compound & symmetry & functional & remark & energy of mixing from VWB2 and VWC2 in the Amm2 structure [meV/atom] \\
\hline
V$_{2}$W$_{2}$BC$_{3}$ & Cm, #8 & SCAN & doubtful: it includes the strain energy of another functional's geometry & 346.2 \\
V$_{2}$W$_{2}$B$_{3}$C & Cm, #8 & vdW-DF-cx & doubtful: it includes the strain energy of another functional's geometry & 116.5 \\